clean SrO-terminated tetragonal SrTiO3(001) surface after substitution of 0.8 O nm⁻² by 2 Br each, 1.21 nm² supercell by r²SCAN+rVV10 => change in the vacuum level from the unmodified surface, with potentials aligned deep in the slab 1.86 eV
the gas-phase dissociation InCl2(hmds)⁻ → InCl2 + hmds⁻, hmds: bis(trimethylsilyl)amido by ωB97M-V//ωB97X-D3(BJ) (remark: not checked against measurements) => dissociation energy (T = 0 K) 2.74 eV
single layer Ge2STe of SnS type (upper: Ge and S, lower: Ge and Te), undistorted form, lattice and atoms fully relaxed by r²SCAN+rVV10 (remark: not checked against measurements; the gap closes away from the polar form, so it's sensitive to the k-mesh) => total energy minus that of the polar form 220.67 meV per 4-atom cell
the gas-phase abstraction SiH(CH3)3 + CF3 → Si(CH3)3 + CHF3 by transition-state theory with Eckart tunneling on PW6B95-D3(BJ)//ωB97X-D3(BJ) => log10(k_∞/cm³ molecule⁻¹ s⁻¹) at 100 °C -14.7, log10(k_∞/cm³ molecule⁻¹ s⁻¹) at 200 °C -14.5, log10(k_∞/cm³ molecule⁻¹ s⁻¹) at 300 °C -14.3, log10(k_∞/cm³ molecule⁻¹ s⁻¹) at 400 °C -14.1
single O vacancy in the near-interface region of an amorphous Al2O3/(-201)-oriented β-Ga2O3 structure, 3.1 Å into the β-Ga2O3 from interface 2, total charge +1, reaction: H in the O vacancy → the vacancy + H on a nearby anion by r²SCAN + harmonic transition-state theory (remark: one path at one site in one model; only H's modes are counted; no tunnelling; not checked against measurements) => factor by which the forward reaction is faster with hydrogen than with deuterium at 125 °C 1.7, factor by which the forward reaction is faster with hydrogen than with deuterium at 400 °C 1.5, reverse H/D kinetic isotope effect at 125 °C 4.2, reverse H/D kinetic isotope effect at 400 °C 2.4
nitrogen on the oxygen site near the interface of a-HfO2 on a-InGa3Zn2O8, 1.1 Å deep in the a-HfO2 layer measured from interface 1, bonded to 3 Hf by HSE06 (remark: one site in one model; a metastable level; this method missed its lab check) => 0/-1 trap level above the valence band edge of amorphous InGa3Zn2O8 2.12 eV, depth of the (0/-1) defect level below the conduction band edge of amorphous InGa3Zn2O8 0.75 eV, 0/-1 trap level above the valence band edge of amorphous HfO2 1.56 eV, depth of the (0/-1) defect level below the conduction band edge of amorphous HfO2 3.99 eV
Sc at the Cu(111)/β-Si3N4(0001) coincidence interface, solute occupying an Cu site 0.3 Å from the interface plane, one per 0.50 nm², surface cells matched 9:1, rotated by 0°, Si3N4 strained -0.3% and -0.3% by r2SCAN (remark: not checked against measurements; an idealized interface, with no sites tried inside the Si3N4) => E_seg relative to a substitutional site in bulk Cu (negative if bound) -0.91 eV
Ru2Al3 (I4/mmm), B diffusing interstitially, transition state (highest barrier) for (001) in-plane diffusion, B surrounded by 2 Ru and 3 Al, host Al off its lattice positions by r2SCAN => energy ħω of the lower of the two B modes transverse to the diffusion path (frozen lattice) 83 meV, vibrational quantum of B for the higher of two modes orthogonal to the reaction coordinate (rigid host) 94 meV
the transition state of the gas-phase oxidative addition RhCl(CO)2 + H2S → RhH(SH)Cl(CO)2, singlet path by ωB97X-D3(BJ) => r(S–H) for the bond being broken 1.99 angstrom, Mayer bond order of the scissile sulfur–hydrogen bond 0.25, forming Rh–S bond length 2.29 angstrom, Mayer bond order between the bond-forming Rh and S atoms 0.93, forming Rh–H bond length 1.55 angstrom, Mayer bond order between the bond-forming Rh and H atoms 0.74
bilayer of BiTeI (Te-Bi-I from the bottom) on BiTeI (I-Bi-Te from the bottom) in AcB AcB stacking, registry given bottom first, anions in caps by optB86b-vdW (remark: not checked against measurements) => valence band edge E_v relative to the vacuum above the top surface -5.562 eV, E_C − E_vac,top -4.511 eV
SiO2/Si0.5Ge0.5(001) interface with the Si0.5Ge0.5 strained to Si, Si dangling bond (backed by two Si and one Ge, a model of the Pb1 centre) near the interface, 1.0 Å into the Si0.5Ge0.5 from interface 1, total charge 0, reaction: Si• + HF → Si-F + H by LC-ωPBE (remark: one path at one site in one model; not checked against measurements) => reaction energy at infinite separation of reactants and products 0.47 eV
bare monoclinic ZrO2(001), ordered monolayer of the carboxylic acid C19H38O2 (R-COOH → RCOO* + H*, R = octadecyl, H* on a surface anion) by BEEF-vdW on rev-vdW-DF2 geometries (remark: this kind of calculation missed its lab check; at one density or more, includes a rearrangement of the surface) => packing density with the lower energy per molecule (2.48 vs. 3.73) 2.48 molecules/nm²
As dangling bond (backed by two Ga and one Al) with added OH near the interface of Al2O3 on As-terminated GaAs(001), GaAs side of interface 2 with Al2O3 (lower GaAs(001) face, As-terminated), distance 1.0 Å by HISS (remark: one site in one model; the site was built around H, so may be tight; a lower structure may be missing; the passivant also bonds to other atoms; not checked against measurements) => passivation reaction energy (negative if exothermic) exchanging atoms with O2 molecules and H2 molecules at a Fermi level at mid-gap of GaAs -2.91 eV, H2O-based passivation reaction energy with 1/2 H2 by-product (negative if exothermic), Fermi energy at mid-gap of GaAs -0.16 eV
molybdenum monocarbide (P-6m2), Ga diffusion via vacancies, occupying the Mo lattice site, associated with a missing Mo atom by r2SCAN => QTAIM (Bader) net atomic charge of Ga at the saddle point 1.14 e, local magnetic moment on Ga in the transition state 0 μB, transition-state relaxation volume 1.6 Å^3, nearest gallium-carbon distance at the transition state 2.22 angstrom, nearest gallium-molybdenum distance at the transition state 2.79 angstrom
oxygen interstitial near the heterointerface of an amorphous Al2O3 film on amorphous In3GaZn2O8, 2.5 Å into the amorphous In3GaZn2O8 from interface 2, bonded to 1 Ga + 2 In + 1 Zn at charge +1, bonded to 3 In + 1 Zn at charge -2 by r2SCAN (remark: one site in one model; one charge is only metastable; the glass itself may hold the carrier; not converged with the cell's size; the same calculation in HSE06 missed its lab check) => 0/-1 trap level above the valence band edge of amorphous In3GaZn2O8 1.45 eV
copper (Fm-3m), cleavage along a (111) plane doped with Mn at Cu sites, 9.04 Mn atoms/nm² (1 per 2 primitive surface cells), charge-neutral supercell, cleaved between atomic layers 2.06 Å apart by PBEsol on rescaled r²SCAN geometries (remark: the same calculation in r2SCAN missed its lab check) => segregation energy per Mn atom from the bulk to the relaxed fracture surface (negative for an embrittler) 0.12 eV, relative shift of the relaxed separation work from the pure-crystal value 5.2 %